DFT results

Formula, System, Functional, Remark, Result
CH2CHCHCH2-precovered Ru(0001) (2.0 CH2CHCHCH2 per nm²) with adsorbed CH3CH(CH3)OH, simulation cell of 1.02 nm² in the surface plane, rev-vdW-DF2, -, net Bader charge of the adsorbate -0.04 e; adsorption-induced work function change -0.38 eV; top harmonic vibrational frequency of the adsorbed species 3292 cm⁻¹
Rh(acac)3 adsorbed on Rh(211) precovered with 5.6 NH per nm², "1.78 nm² cell, acac: acetylacetonate", rev-vdW-DF2, -, net Bader charge of the adsorbate -0.10 e; adsorption-induced work function change -0.17 eV; top harmonic vibrational frequency of the adsorbed species 3108 cm⁻¹
Mo(PF3)2 adsorbed on tetragonal MoSi2(110) with mixed Mo/Si termination, -, rev-vdW-DF2, a ligand is bound by another atom than usual, net Bader charge of the adsorbate -0.35 e; adsorption-induced work function change at a coverage of one adsorbate per 1.25 nm² 0.53 eV; top harmonic vibrational frequency of the adsorbed species 803 cm⁻¹
IrCp(CO)2 adsorbed on Ir(111) precovered with 5.6 NH per nm², simulation cell of 1.61 nm² in the surface plane, rev-vdW-DF2, the layer rearranges into a lower form than its reference; the layer has a lower arrangement that the search missed; the search may have missed a lower arrangement of the layer, net Bader charge of the adsorbate -0.32 e; adsorption-induced work function change -0.02 eV; top harmonic vibrational frequency of the adsorbed species 3164 cm⁻¹
CO-precovered Mo(110) (5.3 CO per nm²) with adsorbed MoF6, simulation cell of 1.12 nm² in the surface plane, rev-vdW-DF2, "the layer rearranges into a higher form than its reference, and a lower one may exist; an adsorbed state may be short-lived", net Bader charge of the adsorbate -1.08 e; adsorption-induced work function change 0.49 eV; top harmonic vibrational frequency of the adsorbed species 676 cm⁻¹